DFT results

formula  space group  functional  result
θ-TaN  -  DFT (r2SCAN)  imaginary dielectric function ε_2 (interband only) at 3 eV 13; imaginary dielectric function ε_2 (interband only) at 5 eV 9.6
tetragonal ScZrZnAl  P4mm, #99  DFT (r2SCAN)  imaginary dielectric function ε_2 (interband only) at 0.5 eV 40; imaginary dielectric function ε_2 (interband only) at 0.75 eV 30; imaginary dielectric function ε_2 (interband only) at 1 eV 24; imaginary dielectric function ε_2 (interband only) at 1.25 eV 30; imaginary dielectric function ε_2 (interband only) at 1.5 eV 30; imaginary dielectric function ε_2 (interband only) at 2 eV 27
monoclinic MgPt6Al5  C2/m, #12  DFT (r2SCAN)  imaginary dielectric function ε_2 (interband only) at 3 eV 9.0; imaginary dielectric function ε_2 (interband only) at 5 eV 6.3
tetragonal Pd2Ag3  P4/mmm, #123  DFT (r2SCAN)  imaginary dielectric function ε_2 (interband only) at 3 eV 8.4; imaginary dielectric function ε_2 (interband only) at 5 eV 4.0